InGaZnO4 with an amorphous structure, In atom (neighbours O at 2.07, 2.08, 2.08, 2.16 and 2.17 Å; nearest metal Ga at 3.05 Å; 2.6 Å from the defect) at an O vacancy holding one H (charge 0; as H on metal; the missing O was bonded to 3 In and 1 Zn; nearest metals Zn at 1.8 Å, In at 2.2 Å, In at 2.4 Å, In at 2.6 Å and Zn at 3.0 Å) / HSE06 on r2SCAN geometries (remark: a learned potential made the glass; it may ionize in a larger cell; this form is never the stable one in HSE06) / s-orbital spin population in the atom's PAW sphere: 0.006 electrons / spin-up minus spin-down p occupancy of the atom's PAW sphere: 0.003 electrons / d contribution to the atomic spin moment inside the PAW sphere: 0.001 electrons